MgPbSeTe [R3m] by DFT (LDA) -> harmonic mean of the directional hole effective masses 0.253 m_e, Voigt–Reuss–Hill shear modulus 29.21 GPa, E_VRH 74.67 GPa, elastic constant C11 91.59 GPa, elastic constant C12 34.24 GPa
SnPtS₃Se [Pm, no. 6], 2D sheet, N = 2 layers by DFT (LDA) -> harmonic mean of the directional hole effective masses 0.729 m_e
CsRb₂TaO₈ [I4̄2m, no. 121] by optB86b-vdW -> harmonic mean of the directional hole effective masses 4.591 m_e, Rb₃TaO₈–Cs₃TaO₈ mixing energy (I4̄2m endmembers as reference) 2.614 meV/atom
Sn2Ge3Se2Te2S [Cm] by DFT-PBEsol (remark: doubtful: the gap is so narrow that the bands may be inverted) -> harmonic mean of the directional hole effective masses 0.162 m_e
CdInGaO₄ [Imma, no. 74] by revPBE+D3(BJ) (remark: doubtful) -> harmonic mean of the directional hole effective masses 1.444 m_e
ScTaN₂O [Cmmm, no. 65] by revPBE (remark: doubtful) -> harmonic mean of the directional hole effective masses 0.674 m_e
SnGe₂SiO₈ [Pm, no. 6] by TASK -> harmonic mean of the directional hole effective masses 1.458 m_e
BiSb₃Se₂Te₄ [Pm, no. 6] by r2SCAN+D3(BJ) -> harmonic mean of the directional hole effective masses 0.062 m_e
SnGeSi₄O₁₂ [C2, no. 5] by DFT-PBEsol -> harmonic mean of the directional hole effective masses 3.033 m_e, GeSi₂O₆–SnSi₂O₆ mixing energy (C2 endmembers as reference) 3.767 meV/atom
SnGeW₂O₁₀ [Pm, no. 6] by DFT-PBE (remark: doubtful) -> harmonic mean of the directional hole effective masses 4.517 m_e
ScGaF6 [R-3] by SCAN (remark: doubtful) -> harmonic mean of the directional hole effective masses 4.870 m_e
Mg₂Sc₂InGaC₄ [I4̄2m, no. 121] by DFT-PBE -> harmonic mean of the directional hole effective masses 4.720 m_e
Li₃Ga₂AlO₆ [C2/m, no. 12] by DFT-PBEsol -> harmonic mean of the directional hole effective masses 1.605 m_e, Voigt–Reuss–Hill shear modulus 88.58 GPa, E_VRH 219.0 GPa
hexagonal ZnIn₂S₄ [P6₃mc, no. 186] by PBE+D3(BJ) (remark: doubtful: the gap is so narrow that the bands may be inverted) -> harmonic mean of the directional hole effective masses 0.355 m_e
ScCu₂InO₄ [C2/m, no. 12] by DFT-PBEsol (remark: doubtful) -> harmonic mean of the directional hole effective masses 3.303 m_e
Ga₄TeSSe₂ [P3m1, no. 156] by PBEsol+D3 -> harmonic mean of the directional hole effective masses 0.187 m_e, Voigt–Reuss–Hill shear modulus 20.45 GPa, E_VRH 50.96 GPa, highest zone-center phonon frequency of the computed cell 325.3 cm-1, Voigt-Reuss-Hill Poisson ratio ν_VRH 0.246